Formula & Symmetry & Case & Functional & Remark & Result \\
\hline
OPo2Rb6 & P-3m1 & - & GGA-PBEsol & - & formation energy -0.94 eV per atom \\
C2LuTa & R-3m & - & TM & - & volume 12.3 Å³ per atom \\
TiZr2 & I4/mmm & on the lattice of HfZr2 & vdW-DF2 & - & density of states within about 0.2 eV of the Fermi level 2.018 states/eV per atom; mean Fermi velocity 2.281 10⁵ m/s \\
Cd2Mg2STe3 & Cm & pressurized to 0.5 GPa & optB88-vdW & - & calculated band gap 1.18 eV \\
In3AlSbAs3 & R3m & - & GGA-PBEsol & - & elastic constant C44 23.66 GPa; Poisson's ratio (Hill average) 0.289; Vickers hardness (empirical estimate) 4.073 GPa; longitudinal speed of sound in a polycrystal 4.162 km/s; transverse speed of sound in a polycrystal 2.267 km/s; elastic Debye temperature 246.8 K \\
I4KRb3 & Cmmm & - & TASK & - & electron effective mass 0.39 electron masses \\
Cu2RuW & I4/mmm & - & GGA-PBEsol & without LO-TO splitting & highest zone-center phonon 247 cm⁻¹ \\
NbTaW6 & P4/mmm & - & HSE & - & volume 16.2 Å³ per atom \\
Cd4S6SeZn3 & R3m & pressurized to 2 GPa & Stillinger-Weber (force field) & - & volume 22.3 Å³ per atom \\
Al2GaInN5Sc & Cm & - & SG4 & doubtful & hole mass (harmonic mean over directions) 0.834 m_e \\
BaIrZn3 & I4mm & - & vdW-DF & - & density of states within about 0.2 eV of the Fermi level 0.451 states/eV per atom \\
Ca2SiTe4 & I-42m & - & r²SCAN & - & volume 42.2 Å³ per atom \\